When intermetallic Au3PdIn (P3m1) is calculated with PET-OMat-S (machine-learned potential), the cell volume per atom is 20.3 Å³/atom.
We ran PBEsol on intermetallic Hf3Ti3Al2 (Pmm2) (SL with (m, n) = (1, 1)) and found that its cell volume per atom is 18.1 Å³/atom.